First-principles data

[RPBE + dilute-defect thermodynamics] Al3Ti (I4/mmm), 0.2 at.% excess Al, D022 structure (remark: the same calculation in r2SCAN missed its lab check on diffusion in compounds; a lower path may exist): total effective activation energy along c for diffusion by vacancy pairs (divacancies) at 300 °C, formation plus migration = 4.56 eV